Calculated properties

CdMg4Se5 [No. 156] by r²SCAN → bulk modulus 50 GPa
Mg2HgCdS4 [I-4] by r2SCAN+rVV10 → bulk modulus 61 GPa
MgRu2Si [Cmcm] by r²SCAN → bulk modulus 164 GPa
Ga11NiSe30 [No. 1] by r2SCAN+rVV10 → bulk modulus 21 GPa
WTbO4Br [No. 2] by r²SCAN → bulk modulus 47 GPa
Bi3Pt2Se [No. 164] by r2SCAN+rVV10 → bulk modulus 60 GPa
CrCaF6 [No. 148] by r2SCAN+U → bulk modulus 12 GPa
SnMgAg2Te4 [No. 121] by r2SCAN+rVV10 → bulk modulus 43 GPa
Al3W2Ge [No. 1] by r²SCAN → bulk modulus 181 GPa
V2MgCu2O8 [No. 2] by r2SCAN+U → bulk modulus 63 GPa
Ga2PdLi [No. 225] by r²SCAN → bulk modulus 100 GPa
AlPt4Fe3 [No. 47] by r²SCAN → bulk modulus 213 GPa